Calculated properties

At the DFT (LDA) level, CdHf5 (space group P-62m) shows a density of electronic states g(E) within roughly 0.2 eV on either side of the Fermi level of 0.805 states/eV per atom.
At the DFT-PBE level, Hf3CN2 (space group P-3m1) shows a density of electronic states g(E) within roughly 0.2 eV on either side of the Fermi level of 0.271 states/eV per atom.
According to DFT-PBEsol, NbMoN2 (space group P-3m1) has a density of electronic states g(E) within roughly 0.2 eV on either side of the Fermi level of 0.401 states/eV per atom.
At the DFT-r2SCAN level, CrTiN2 (space group P6_3/mmc) (in the CrMoN2 lattice) shows a density of electronic states g(E) within roughly 0.2 eV on either side of the Fermi level of 0.144 states/eV per atom, a spin polarisation near the Fermi level of 30.87 % and a largest on-site spin moment of 2.493 μ_B.